| formula | space group | case | method | remark | result |
|---|---|---|---|---|---|
| PuCl3 (plutonium(III) chloride) | - | 2D sheet | PBEsol | - | maximum local spin moment 4.639 μ_B |
| Ge2Si3 | I41 | neutral Li in an interstitial position, 40-atom cell, Ge-rich | r2SCAN | - | formation enthalpy 0.4 eV |
| TiHf3S8 | P2 | Bi on the Hf site (site 2 of 3), 1 in 6 | rSCAN | doubtful: it includes the strain energy of another functional's geometry | substitution energy E_sub 5.2 eV |
| Ti4MoCo3 | P4/mmm | (110) surface, 4.3 Å film | vdW-DF-C09 | doubtful: it includes the strain energy of another functional's geometry | surface energy per unit area 2.5 J/m² |
| HgZrS2 | C2/c | - | MACE-MPA-0 (machine-learned potential) | doubtful | volume 27 Å³/atom |
| Hf2IrCo2 | - | (100) film, about 10 Å thick (on the ordered crystal's own axes) | r2SCAN | - | net spin moment 0.4 μB per atom |
| (110)-oriented VTa8 surface | I4/mmm | 13.8 Å film | r2SCAN+SOC | - | mean density of states in a window of roughly ±0.2 eV centred on EF 1.296 states/eV per atom |
| Al2Ga2BN5 | Imm2 | - | HSE06 | - | theoretical maximum gap around the Fermi energy 4.239 eV; theoretical HOMO-LUMO energy gap ΔEHL 4.239 eV |
| RuRh8 | I4/mmm | (100) surface, 12.0 Å film | PBEsol | - | workfunction 4.6 eV |
| RuLiNa4O4 | C2 | - | HSE06 | - | theoretical band-gap energy 3.1 eV |
| CuIn2 | I41/acd | neutral Cu-on-In antisite (10-fold site), 24-atom cell | LDA | - | mean density of states in a window of roughly ±0.4 eV centred on EF 0.323 states/eV per atom |
| Ba3Ti2O6 | I4/mmm | neutral Ba vacancy (9-fold site), 44-atom cell | LDA+U | - | mean density of states in a window of roughly ±0.4 eV centred on EF 0.311 states/eV per atom |
| Ca2LaRuO6 | Pc | S substituting for O (site 4 of 6), 1 in 24 | r2SCAN+D3(BJ) | not the ground state | net μ_spin per cell 12 μ_B; maximum local spin moment 1.795 μ_B |
| (100)-oriented V2Ta3C5 surface | C2/m | 8.9 Å film | PBEsol | - | workfunction 4.2 eV |
| Zr3SSe3Te2 | P3m1 | - | LDA | - | mean density of states in a window of roughly ±0.4 eV centred on EF 0.267 states/eV per atom |
| BiSrAs | C2/c | Eu on the Sr site, 1 in 10 | r2SCAN | - | mean density of states in a window of roughly ±0.4 eV centred on EF 0.447 states/eV per atom; spin polarization near EF 28.02 %; net μ_spin per cell 6.784 μ_B; maximum local spin moment 6.834 μ_B |
| IrZrSi | - | (100) surface slab, about 13 Å thick, with Ge for the outermost Si | HSE06 | - | mean density of states in a window of roughly ±0.2 eV centred on EF 0.501 states/eV per atom |
| (100)-oriented AlNaSi surface | P4/nmm | 12.3 Å film | PET-OMAD-S (machine-learned potential) | - | surface energy per unit area 0.7 J/m² |
| CaLaSi2 | Cmcm | (001) surface, 16.4 Å film | HSE06 | doubtful: it includes the strain energy of another functional's geometry | surface energy per unit area 1.0 J/m² |
| Ni2PtZr2 | P4/mbm | Pd on the Pt site, 1 in 6 | PET-OMat-S (machine-learned potential) | - | substitution energy E_sub 0.6 eV |
| YB6 (yttrium hexaboride) | Pm-3m | Ga on the B site, 1 in 24 | OFR2 | - | mean density of states in a window of roughly ±0.4 eV centred on EF 0.129 states/eV per atom |
| HgAg2GeS2Te2 | Fmm2 | - | r2SCAN | - | mean density of states in a window of roughly ±0.4 eV centred on EF 0.100 states/eV per atom |
| Y4CS3 | I4/mmm | (100) surface, 5.4 Å film | HSE06 | doubtful: it includes the strain energy of another functional's geometry | surface energy per unit area 0.7 J/m² |
| Cs2As2P | Fmmm | - | HSE06 | - | volume 40 Å³/atom |